cubic In2O3 (space group Ia-3) in which Nb replaces 1.56% of the In atoms (4.8×10²⁰ cm⁻³) (neutral impurity under periodic boundary conditions, site surrounded by 6 O, site-symmetry group 2, cell held at the undoped r2SCAN lattice, without spin-orbit coupling) was studied in LAK on r2SCAN geometries (remark: not checked against measurements), where its average energy of the lowest Nb d-like level in the conduction band referenced to the VBM equals 3.59 eV, its low-energy edge of the lowest niobium d level in the conduction band above the valence-band edge equals 3.49 eV, its E_top − E_VBM of the lowest Nb d resonance in the conduction band equals 3.77 eV, its occupation of the lowest conduction-band Nb d level equals 0.0 % and its percentage of the lowest Nb d level in the conduction band residing on Nb equals 65 %.